crystal; system; method; remark; step dipole per period along the edge (positive values lower the work function) [D]
cobalt disilicide (CoSi₂); open [112̄] step on the (111) surface, CaF2-type, no reconstruction, vicinal (375) with 9.4 Å wide terraces ending in a complete Si-Co-Si trilayer, step one trilayer high, lowest-energy edge (PBEsol, mid-range μ), minimum edge CN = 5 on Si, +1 Si per period vs. bulk plus terraces; RPBE on rescaled PBEsol geometries; such dipoles came out smaller than the few measured ones; 0.275